Task: estimate the SCAN result for cubic perovskite lead zirconate (remark: doubtful).
Answer: hole mass (harmonic mean over directions) 1.587 m_e

Task: estimate the PBEsol result for trigonal InGaAlP₃ (No. 156) (+0.75% equibiaxial strain in (112̄0)).
Answer: hole mass (harmonic mean over directions) 0.267 m_e, energy relative to the unstrained cell 1.167 meV/atom and mean in-plane stress, positive in tension 1.184 GPa

Q: What does PBE give for a sheet of PtZrTiS6 (on the lattice of HfZrTiS6)?
A: The hole mass (harmonic mean over directions) is 0.488 m_e.

Q: What does mBJ give for tetragonal LaLuNb₂O₈ (No. 82) (remark: doubtful)?
A: The hole mass (harmonic mean over directions) is 2.610 m_e.

Q: What does r2SCAN give for orthorhombic zirconium germanate (No. 65)?
A: The hole mass (harmonic mean over directions) is 1.712 m_e, the shear modulus (Hill average) is 115.3 GPa, the Young's modulus (Hill average) is 296.3 GPa, the Poisson's ratio (Hill average) is 0.285 and the longitudinal speed of sound in a polycrystal is 8.220 km/s.

Q: What does PBEsol+D3(BJ) give for hexagonal ordered AlSe₀.₅S₀.₅ (No. 187)?
A: The hole mass (harmonic mean over directions) is 0.432 m_e.

Task: estimate the LDA result for rhombohedral NaAlSSe (No. 160) (remark: doubtful).
Answer: hole mass (harmonic mean over directions) 0.883 m_e

Q: What does PBE give for GaAlO3 (Cm) (-2% biaxial strain in the (001) plane)?
A: The hole mass (harmonic mean over directions) is 3.056 m_e, the energy relative to the unstrained cell is 9.199 meV/atom and the mean in-plane stress, positive in tension is -6.870 GPa.

Q: What does r2SCAN give for tetragonal K₂TaSbO₆ (No. 123) (+3% strain along [110], no Poisson relaxation) (remark: doubtful)?
A: The hole mass (harmonic mean over directions) is 1.242 m_e.

Task: estimate the PBE result for K2In2IClBr2 (P4mm) (remark: doubtful).
Answer: hole mass (harmonic mean over directions) 1.531 m_e

Task: estimate the PW91 result for NaCl-type calcium telluride (under an applied pressure of 0.5 GPa).
Answer: hole mass (harmonic mean over directions) 0.327 m_e

Q: What does PBEsol give for MgCdSn2O6 (Pmn21) (+1.5% biaxial strain in the (001) plane) (remark: doubtful)?
A: The hole mass (harmonic mean over directions) is 1.649 m_e.

Task: estimate the PBEsol result for tetragonal Rb₂MgZnF₆ (No. 123) (remark: doubtful).
Answer: hole mass (harmonic mean over directions) 1.171 m_e

Task: estimate the r2SCAN result for Ga3AlAsP2Sb (Amm2) (remark: doubtful).
Answer: hole mass (harmonic mean over directions) 0.294 m_e

Q: What does PBEsol give for rutile germanium dioxide?
A: The hole mass (harmonic mean over directions) is 1.274 m_e.

Q: What does optB88-vdW give for an ultrathin sheet of ordered WTe₀.₅Se₁.₅?
A: The hole mass (harmonic mean over directions) is 0.473 m_e.

Q: What does PBEsol give for alpha-quartz SiO2 (P3221) (+0.5% biaxial strain in the (0001) plane) (remark: doubtful)?
A: The hole mass (harmonic mean over directions) is 3.280 m_e.

Task: estimate the r2SCAN result for rhombohedral InAlO₃ (No. 161).
Answer: hole mass (harmonic mean over directions) 2.757 m_e, shear modulus (Hill average) 108.3 GPa, Young's modulus (Hill average) 273.2 GPa, elastic constant C11 399.6 GPa and elastic constant C12 163.8 GPa

Task: estimate the PBE result for orthorhombic lanthanum dititanate (No. 36) (-0.75% equibiaxial strain in (001)) (remark: doubtful).
Answer: hole mass (harmonic mean over directions) 3.506 m_e

Q: What does PBEsol give for orthorhombic Li₃SnC₂ (No. 44) (remark: doubtful: the gap is so narrow that the bands may be inverted)?
A: The hole mass (harmonic mean over directions) is 0.925 m_e.

Q: What does PBE give for monoclinic Sc₃Y₂Al₃N₈ (No. 8) (-2.4% biaxial strain parallel to (010), zero out-of-plane strain)?
A: The hole mass (harmonic mean over directions) is 0.575 m_e, the energy relative to the unstrained cell is 17.90 meV/atom and the mean in-plane stress, positive in tension is -10.84 GPa.

Q: What does PBE+U give for trigonal MgCd₂Zn₃Se₆ (No. 157) (+1.2% uniaxial strain parallel to [11̄00])?
A: The hole mass (harmonic mean over directions) is 0.361 m_e.

Task: estimate the PBEsol result for an ultrathin sheet of antimony selenide (uniaxial strain of +4% parallel to the shortest primitive vector, no Poisson relaxation).
Answer: hole mass (harmonic mean over directions) 0.749 m_e, energy relative to the unstrained cell 8.678 meV/atom and uniaxial stress, positive in tension 1.743 N/m

Task: estimate the MS2 result for monoclinic InAl₃P₂As₂ (No. 6) (+2.4% biaxial strain parallel to (001), zero out-of-plane strain).
Answer: hole mass (harmonic mean over directions) 0.242 m_e